Crystal; Space group; Case; Method; Remark; Result
amorphous mixed oxide of indium, gallium and zinc in the atomic proportions 5:1:6; -; "In atom (bonded to 6 O; 3.68 Å from the defect) at an O vacancy (charge +2; the missing O was bonded to 1 In, 1 Ga and 2 Zn; nearest metals Zn at 1.9 Å, Zn at 2.2 Å, Ga at 2.4 Å, In at 2.6 Å and Zn at 3.1 Å)"; DFT-r2SCAN; "such values missed their lab check, which had only other elements; a learned potential made the glass"; "QCC C_Q for In-115 274 MHz; electric field gradient asymmetry parameter 0.33"
hydroxylated α-cristobalite SiO2(101) (single silanols, 4.9 OH/nm²); -; band of the symmetric C-H stretch of CH3 bonded to N (6 modes per cell) at the reacting site before the step O-Mo(NMe2)3* → O-MoH(NMe2)2* + MeN=CH2 (earlier: Mo(NMe2)4 binds at O-H and loses NMe2 as HNMe2), cell area 1.6 nm²; rev-vdW-DF2; such values missed their lab check in r2SCAN+rVV10; intensity-weighted harmonic frequency ΣI_iω_i/ΣI_i 2881 cm-1
an O vacancy near the interface of amorphous SiO2 on β-Ga2O3(010); -; 3.1 Å into the amorphous SiO2 from interface 1, at a site bonded to 2 Si, Fermi level at the VBM of β-Ga2O3, against O2 molecules; DFT-r2SCAN; "one site in one model; a nearby site is lower; a lower state of another sort isn't counted; not checked against measurements"; "formation energy (q = +2) 2.78 eV; formation energy (q = +1) 4.82 eV"
Rh interstitial in a-ZrSiO4; -; E_F − E_VBM = E_g/2; DD-PBE0 on r2SCAN geometries; "not checked against measurements; a learned potential made the glass"; thermodynamically stable charge state 1 e
cubic hafnium carbide (HfC); Fm-3m; brittle cleavage parallel to the (111) crystallographic plane, complementary Hf- and C-terminated surfaces, initial interplanar distance 1.34 Å at the cleavage plane; DFT-r2SCAN; r2SCAN probably overstates the clean faces' magnetism; "unrelaxed separation energy at an opening displacement of 1.05 Å 6.086 J/m^2; unrelaxed separation energy at an opening displacement of 1.4 Å 8.223 J/m^2; unrelaxed separation energy at an opening displacement of 1.9 Å 10.223 J/m^2; unrelaxed separation energy at an opening displacement of 2.6 Å 10.893 J/m^2; unrelaxed separation energy at an opening displacement of 3.6 Å 11.698 J/m^2; unrelaxed cleavage energy at full separation 11.477 J/m^2"
H elimination from AlH3(N(CH3)3)* on Mo(110) precovered by 10.7 F/nm², yielding AlH2(N(CH3)3)* + H*; -; surface cell area 1.12 nm²; harmonic transition-state theory on r2SCAN+rVV10//rev-vdW-DF2; "the same calculation in rev-vdW-DF2 missed its lab check on clean surfaces' barriers; the layer rearranges into a higher form than its reference, and a lower one may exist; an adsorbed state may be short-lived; it may split as it lands; the layer has a lower arrangement that the search missed; may be too fast, as any rise to the separated fragments isn't counted"; "base-10 logarithm of the forward reaction rate constant in s⁻¹ at 200 °C 12.7; base-10 logarithm of the forward reaction rate constant in s⁻¹ at 300 °C 12.8; base-10 logarithm of the forward reaction rate constant in s⁻¹ at 400 °C 12.9"
cubic ruthenium monosilicide (RuSi); Pm-3m; vacancy-mediated migration of aluminum, substituting for Ru, as a complex with a vacant Ru site; optB86b-vdW on r2SCAN geometries; "not checked against measurements; may not be converged with the cell's size"; vacancy–solute binding energy, positive for attraction 0.22 eV
amorphous mixed oxide of indium, gallium and zinc in the atomic proportions 1:1:2; -; "metal with a share of the trapped electrons at an O vacancy holding one H (charge -1; with two electrons trapped on metals)"; HSE06 ΔSCF on r2SCAN geometries; "not checked against measurements; a learned potential made the glass; some sites may ionize in a larger cell; some sites include a lasting rearrangement of the glass; most sites are probably less stable than at charge +1"; "dispersion (1 s.d.) of gallium 2p core-level shifts among the 12 such sites occupied by gallium 0.29 eV; dispersion (1 s.d.) of indium 3d core-level shifts among the 23 such sites occupied by indium 0.29 eV"
Ga dangling bond with three N back-bonds plus an added Br atom near the interface between Si3N4 and the polar faces of GaN; -; Ga-face GaN(0001)/Si3N4, interface no. 1, 0.6 Å on the GaN side; DFT-r2SCAN; "one site in one model; shallow levels aren't counted; a lower structure may be missing; the passivant also bonds to other atoms; the carrier is trapped on other atoms nearby"; "lowest-energy charge state with the Fermi level at the GaN valence band edge 1 e; lowest-energy charge state with the Fermi level at the GaN CBM 0.00 e"
periclase (magnesium oxide); -; V_Mg-Li_Mg associate, charge -1, spin 1, about C2v symmetry, nucleus: O with 4 Mg at 2.10 to 2.20 Å and 1 Li at 2.22 Å, with the most spin, mean of 2 alike; DFT-HSE06; -; "smallest-magnitude principal value of the ¹⁷O hyperfine tensor 36.6 MHz; oxygen-17 hyperfine interaction tensor eigenvalue with the middle absolute value 37.6 MHz; oxygen-17 hyperfine interaction tensor eigenvalue farthest from zero -144 MHz; core-polarization contribution to the ¹⁷O isotropic hyperfine coupling constant 50.7 MHz"
alpha-alumina; -; Hf_Al-Ca_Al associate, charge +2, spin 1, about C1 symmetry, nucleus: Al with 6 O at 1.79 to 2.20 Å, 2.2 Å from the atom with the most spin; r2SCAN on HSE06 geometries; -; "²⁷Al C_Q -6.68 MHz; local spin population from Voronoi analysis -0.005 electrons"
β-Si3N4 (0001) surface without adsorbates; -; "C atom (in C5H5Mg; bonded to H, 2 C and Mg; one of 2 alike) of reacted MgCp2 (split into C5H5Mg (on N and Si) and C5H5 (on Si)), coverage 0.67 × 10¹⁴ cm⁻²"; PBEsol ΔSCF on r2SCAN+rVV10 geometries; "not checked against measurements; the surface is metastable, as it has a lower form; other products may be lower"; C 1s binding energy minus that of C bonded to H, 2 C and Mg in gaseous MgCp2 0.20 eV
gaseous WO2(OtBu)2; -; name: bis(tert-butoxo)dioxotungsten; ωB97M-V//ωB97X-D3(BJ); -; E(cation, optimized) − E(cation, neutral geometry) -0.69 eV
wurtzite GaN; P63mc; B on Ga's site next to interstitial N, charge +3, Cs symmetry, local vibrational mode: the 7th highest of 13, mostly of atoms other than the defect's N and B, in a phonon gap; DFT-r2SCAN; its lab check passed, but had no case like this; "harmonic ¹⁴N → ¹⁵N isotope shift for the defect N atom -1.6 cm-1; harmonic ¹⁴N → ¹⁵N isotope shift for an N atom 1.46 Å from the defect B atom -9.4 cm-1"
cubic yttrium oxide; -; F_O-F_O associate, charge +1, spin 1/2, about C1 symmetry, nucleus: F with 4 Y at 2.28 to 2.49 Å, part of the defect, 2.32 Å from the atom with the most spin; DFT-HSE06; "this charge is never the stable one; in a test radical the isotropic part was over 25% off the all-electron value"; "isotropic ¹⁹F hyperfine coupling constant 224 MHz; anisotropic hf coupling A_aniso of ¹⁹F (A∥ = A_iso + 2A_aniso) 27.6 MHz"
intermediate of the gas-phase ligand exchange YCp3 + AlH3 → YHCp2 + AlH2Cp; -; on the singlet surface, new bonds made with the old ones still present; ωB97M-V//ωB97X-D3(BJ); not checked against measurements; enthalpy relative to the separated reactants at 298 K -85.0 kJ mol⁻¹
bixbyite indium oxide; -; Te_O center, spin-polarized, total moment 0 μB at charge state +2 and 1 μB at charge state +1; DD-r2SCAN + one-dimensional multiphonon theory with HSE06 coupling; "one charge is never the lowest (negative U); from an extrapolated curve; other routes probably dominate; such values missed their lab check badly, and real capture can be far faster"; electron capture cross section by direct multiphonon emission at 300 K for the defect in charge state +2 2.1e-15 cm²
a-In-Ga-O (cation ratio In:Ga = 1:5); -; "O atom (bonded to 1 In and 2 Ga; 3.50 Å from the defect) at an O vacancy (charge +2; the missing O was bonded to 1 In and 2 Ga; nearest metals Ga at 2.4 Å, Ga at 2.6 Å, In at 2.6 Å, In at 3.0 Å and Ga at 3.1 Å)"; HSE06 on r2SCAN geometries; "such values missed their lab check; a learned potential made the glass; includes a lasting rearrangement of the glass"; electric quadrupole coupling constant C_Q of the O-17 nucleus 5.95 MHz
CH2CCH2 on SiCl-precovered (8.6 nm⁻²) Ni-terminated δ-Ni2Si(100), b<a<c; -; surface cell area 1.05 nm²; optB88-vdW//rev-vdW-DF2; "the same calculation in rev-vdW-DF2 missed its lab check on clean surfaces; the layer has a lower arrangement that the search missed"; adsorption energy E_ads (negative = bound) -0.32 eV
In dangling bond (backed by two P and one O) with added OH near the interface of HfO2 on In-terminated InP(001); -; interface 2: InP(001)/HfO2, lower InP face, cation termination, 1.0 Å into InP; HISS; "one site in one model; the carrier is trapped on other atoms nearby; the site was built around H, so may be tight; a lower structure may be missing; the passivant also bonds to other atoms; its depth differs with its charge; not checked against measurements"; E_b (positive if bound) relative to an isolated OH radical at fixed charge 0 3.77 eV
ZnF2(110); -; ligand transfer F* + SOCl2 → Cl* + SOFCl, which hands Cl to a top Zn atom (originally bonded to 5 F), 1.65 nm² cell; RPBE//r2SCAN+rVV10; not checked against measurements; "E(most strongly bound state found) − E(separated reactants) 0.08 eV; reaction energy from the most stable bound state found to the separated products -0.18 eV"
adsorbate-free W (110) facet; -; "C atom (bonded to H and 2 C; one of 2 alike) of intact adsorbed MgCp2, coverage 0.88 × 10¹⁴ cm⁻²"; r2SCAN ΔSCF on r2SCAN+rVV10 geometries; "its lab check passed, but had no case like this; partly dissociated, with a bond stretched by over 18%"; C 1s BE (vs. E_F, one-point calibration to experiment) 284.31 eV
regular Si-N bond close to the interface between nitrided SiO2 and polar-face 4H-SiC; -; 1.6 Å into the amorphous SiO2 from interface 1, the Si face, (0001), of 4H-SiC against nitrided SiO2, total charge 0, reaction: Si-N + HF → Si-F + H-N; RPBE; "one path at one site in one model; may include a change elsewhere in the stack; not checked against measurements"; "initial-state energy relative to the isolated neutral site and gas-phase HF 0.08 eV; energy of the transition state with respect to the neutral site plus free HF 1.43 eV; relative energy of the final state (zero: separated neutral site and HF gas molecule) 0.27 eV"
a-Ga-Zn-O (cation ratio Ga:Zn = 1:5); -; "O atom (neighbours Ga at 1.90 Å (which has 4 O), Ga at 2.02 Å (5 O), Zn at 2.06 Å (4 O), Zn at 2.12 Å (4 O); 3.36 Å from the defect) at an O vacancy (charge +2; the missing O was bonded to 1 Ga and 2 Zn; nearest metals Zn at 1.8 Å, Zn at 1.8 Å, Ga at 2.9 Å, Zn at 3.1 Å and Zn at 3.5 Å), spectral broadening 1 eV, measured ZnO peak used as the energy calibration standard"; LAK with a full core hole on r2SCAN geometries; "such values missed their lab check; a learned potential made the glass"; "O K-edge absorption onset at a cross section of 0.25 Mb 532.06 eV; O K-edge absorption centroid position in the 528–548 eV window 538.54 eV; location of the 1st of 3 maxima in the O K-edge absorption cross-section 533.8 eV; position of the 2nd of 3 oxygen K-edge absorption peaks 536.9 eV; energy position of peak 3 of 3 in the O K-edge absorption spectrum 539.4 eV"